Computed values

crystal  space group  system  theory  remark  result
ThOHCl  R-3m  -  HSE06+D3(BJ)  -  B0 57 GPa
CuCd2GaTe4  I-4  -  PET-MAD-S 1.6 (machine-learned potential)  without LO-TO splitting  ω_max(Γ) 198 cm^-1
SrTa2S5O  Cm  +2% uniaxial strain along [001]  DFT-r2SCAN  -  strain-induced change in total energy 1.112 meV per atom; uniaxial stress σ (positive in tension) 0.809 GPa
In2Bi3SbTe2  P1  -  r²SCAN-L  -  D(E) averaged from about 0.4 eV below to about 0.4 eV above EF 0.303 states/eV per atom
SnPo  F-43m  -  DFT-r2SCAN  -  average volume per atom 48.4 A^3/atom
Sr2H3Br  P-3m1  -  DFT-PBEsol  -  electron effective mass m* 0.49 m0
LiCu2VSe2S2  P2  -  HLE16  doubtful  harmonic average of the effective mass of holes over crystal directions 1.066 m0
Ti2MoRu  Fm-3m  -  r²SCAN+rVV10+SOC  -  formation enthalpy -0.41 eV atom⁻¹
RbYRuH6  F-43m  -  N12  -  average volume per atom 11.1 A^3/atom
MnCo7  Fm-3m  -  TM  -  magnetization M 1.84 μB/atom
tungsten monohydride  P63/mmc  (0001)-plane biaxial strain: -3%  TASK  -  theoretical bandgap 0.00 eV
RbKAgAs  P21/m  -  rev-vdW-DF2  -  formation enthalpy -0.39 eV atom⁻¹
TaCo2B4  Immm  -  DFT-PBEsol  -  lowest q = 0 optical phonon frequency ν_opt (minus sign if imaginary) 172.1 cm^-1; electron-phonon mass enhancement parameter λ 0.157; mean free path le of conduction electrons at room temperature 17.01 nm
LaSbS2F2  Pmn21  (001)-plane biaxial strain: +0.75%  DFT-PBEsol  -  strain-induced change in total energy 0.746 meV per atom; direction-averaged in-plane stress σip (positive for tension) 0.842 GPa
La5TiIn2N2  I4/mmm  -  SevenNet-0 (machine-learned potential)  -  formation enthalpy -0.84 eV atom⁻¹
Hf4Fe  I4/m  under 6 GPa  SevenNet-0 (machine-learned potential)  without LO-TO splitting  ω_max(Γ) 158 cm^-1
AgCuCdSnS4  I-4  -  PET-MAD-S 1.6+D3(BJ) (machine-learned potential)  -  average volume per atom 22.4 A^3/atom
BaAs2B2O7  R32  -  r²SCAN+D3(BJ)-ATM  -  mean high-frequency relative permittivity 3.431; direction-averaged n(0) 1.852; birefringence (ne − no) -0.125
Ni2In3  P-3m1  -1% biaxial strain in the (11-20) plane  DFT-r2SCAN  -  lowest q = 0 optical phonon frequency ν_opt (minus sign if imaginary) 112.8 cm^-1
Ti3Pt4  I4/mmm  [100] axis strained uniaxially by +1.6%  MEAM (force field)  without LO-TO splitting  ω_max(Γ) 317 cm^-1
Cu3Au-type Pd3Sn  -  (110)-plane biaxial strain: +2%  DFT-r2SCAN  -  density ρ 11.10 g/cc; nearest-neighbor distance averaged over all atoms 2.781 Å; d_min(Pd–first shell) 2.781 Å; distance from Pd to its farthest first-shell neighbor 2.886 Å; out-of-plane strain normal to (110) -1.691 %
K2BaSrI6  R3  (0001)-plane biaxial strain: -1%  DFT-PBEsol  without LO-TO splitting  ω_max(Γ) 122 cm^-1
CsNa2SbS4  I-42m  -  DFT-r2SCAN  -  density ρ 2.958 g/cc; nearest-neighbor distance averaged over all atoms 2.613 Å; length of lattice vector a 7.345 Å; c lattice constant 8.927 Å; mean nearest-neighbour (NN) separation for sulfur 2.344 Å
Cu3Au-type Pt3In  -  -  DFT-PBEsol  -  formation enthalpy -0.37 eV atom⁻¹